* monoclinic HfTeSe (C2/m): MS2 (remark: doubtful: it includes the strain energy of another functional's geometry) E_form -1.1 eV/atom
* cubic Tl2VF6 (Fm-3m), ε = +1.6% along [111], all other strain components zero: SCAN+rVV10 spin polarization near E_F 100 %, highest spin magnetic moment among all atomic sites 1.008 μB
* Sn3Ge2Si (I-4m2): DFT-LDA (remark: doubtful: it includes the strain energy of another functional's geometry) E_form 0.1 eV/atom
* ilmenite-type ZnGeO3 (R-3): DFT (PBEsol) ω_max(Γ) of the simulation cell 675.9 cm^-1
* rhombohedral Sc5Y3N8 (R-3m): r2SCAN meta-GGA frequency of the lowest Γ-point optical mode (negative values denote imaginary frequencies) 73.34 cm^-1, average κ_L at room temperature 13.78 W/(m·K), κ_ph(300 K) perpendicular to the c axis 14.70 W/(m·K), lattice thermal conductivity in the c direction at room temperature 11.92 W/(m·K), Tr(κ_L)/3 at room temperature with zero isotopic mass variance 13.78 W/(m·K)
* orthorhombic ordered SrLaNa0.5Li0.5SSe2 (Amm2): DFT (PBEsol) effective mass of electrons 0.55 m0
* trigonal ordered Mg0.25Cd0.25Hg0.5Se (P3m1): PET-OMAD-S+D3(BJ) (machine-learned potential) (remark: without LO-TO splitting) highest phonon wavenumber at q = 0 (without LO–TO splitting) 291 cm^-1
* trigonal Ga2AlPAs2 (P3m1): GW (G0W0 from r²SCAN) calculated minimum vertical band gap 2.214 eV
* trigonal CaPtWO6 (P312): RPA@r²SCAN E_form -1.9 eV/atom
* tetragonal ReInAl2 (I4/mmm): r²SCAN-L DOS within ~0.2 eV of E_F 0.432 states/eV per atom, ⟨v_F⟩ 3.860 10⁵ m/s
* cubic Hf3ZrCN3 (Pm-3m): r2SCAN meta-GGA DOS within ~0.2 eV of E_F 0.269 states/eV per atom
* rhombohedral Mn (R-3m), under biaxial strain of -2% in the (0001) plane: DFT (PBEsol) DOS within ~0.2 eV of E_F 1.346 states/eV per atom, ⟨v_F⟩ 3.097 10⁵ m/s, energy relative to the unstrained structure 17.04 meV atom⁻¹, direction-averaged in-plane stress σ_ip (positive for tension) -14.06 GPa
* cubic PtSe2 (Fd-3m): DFT (PBEsol) (remark: without LO-TO splitting) highest phonon wavenumber at q = 0 (without LO–TO splitting) 225 cm^-1
* orthorhombic Sr2HfO4 (Pbam), under biaxial strain of +3% in the (001) plane: r²SCAN+D3(BJ)-ATM calculated minimum vertical band gap 3.969 eV
* PtVTe3S (P3m1): r²SCAN+D3(BJ) DOS within ~0.2 eV of E_F 0.468 states/eV per atom, spin polarization near E_F 43.89 %, G_Hill 22.26 GPa, isotropic Young's modulus in the Voigt–Reuss–Hill (VRH) scheme 57.70 GPa, elastic stiffness c11 109.7 GPa, elastic stiffness c12 47.72 GPa
* trigonal BeZn2Te3 (P3m1): HISS+SOC calculated minimum vertical band gap 2.805 eV
* PdAl2 (Fm-3m), +1.2% biaxial strain in the (001) plane: optPBE-vdW DOS within ~0.2 eV of E_F 0.396 states/eV per atom, ⟨v_F⟩ 10.40 10⁵ m/s, energy relative to the unstrained structure 1.978 meV atom⁻¹, direction-averaged in-plane stress σ_ip (positive for tension) 1.504 GPa
* monoclinic NbTiGeSi3 (C2): DFT (PBEsol) DOS within ~0.2 eV of E_F 0.260 states/eV per atom, G_Hill 125.2 GPa, isotropic Young's modulus in the Voigt–Reuss–Hill (VRH) scheme 299.0 GPa, ħω_p (directional average) 4.172 eV, bulk resistivity × MFP, directional mean 20.71 10⁻¹⁶ Ω m², VRH Poisson's ratio 0.194
* triclinic CdIn2SeTe3 (P1): DFT (PBEsol) directionally averaged hole effective mass (harmonic mean) 0.174 m0, G_Hill 14.23 GPa, isotropic Young's modulus in the Voigt–Reuss–Hill (VRH) scheme 36.19 GPa, ω_max(Γ) of the simulation cell 191.6 cm^-1, VRH Poisson's ratio 0.272, polycrystalline longitudinal elastic wave velocity v_l 2.801 km/s
* Sn3InO (Pm-3m), +1% biaxial strain in the (001) plane: HSE06 hybrid DFT frequency of the lowest Γ-point optical mode (negative values denote imaginary frequencies) -223.8 cm^-1
* tetragonal ordered Mg0.5Cd0.5At2 (I4_1/a): DFT-LDA (remark: doubtful) directionally averaged hole effective mass (harmonic mean) 0.448 m0
* rhombohedral ordered HgS0.5Se0.25Te0.25 (R3m): DFT-LDA frequency of the lowest Γ-point optical mode (negative values denote imaginary frequencies) 15.64 cm^-1
* CuAu-ordered Al0.5Ga0.5N (P-4m2): HSE06 hybrid DFT calculated E_g 4.2 eV
* monoclinic CaAl2O4 (P2_1/m), uniaxial strain ε = +2.4% along [100]: r2SCAN meta-GGA energy relative to the unstrained structure 7.179 meV atom⁻¹, stress along the uniaxial loading direction (positive for tension) 9.148 GPa
* monoclinic SnWPt2S4Se4 (C2/m): GAM calculated E_g 0.0 eV
* tetragonal Mg3Sc4Cu (P4/mmm): DFT (PBEsol) frequency of the lowest Γ-point optical mode (negative values denote imaginary frequencies) 70.08 cm^-1
* monoclinic ScInS3 (P2_1/m), uniaxial strain ε = -0.75% along [010]: HSE06+D3 (remark: without LO-TO splitting) highest phonon wavenumber at q = 0 (without LO–TO splitting) 387 cm^-1
* CuAlSO (P2/m): r2SCAN meta-GGA ω_max(Γ) of the simulation cell 701.0 cm^-1
* NaBiSSe (R3m): DFT (PBEsol) calculated E_g 1.2 eV
* rhombohedral In4NP2As (R3m): HSE06 hybrid DFT (remark: without LO-TO splitting) highest phonon wavenumber at q = 0 (without LO–TO splitting) 514 cm^-1
* rhombohedral YAuTe2 (R-3m): r2SCAN meta-GGA mass density 6.019 g/cm3, mean nearest-neighbor separation 2.693 angstrom, unit cell dimension a 4.531 angstrom, c-axis length 25.19 angstrom
* CdZn3O4 (P-4m2): r2SCAN meta-GGA frequency of the lowest Γ-point optical mode (negative values denote imaginary frequencies) 64.29 cm^-1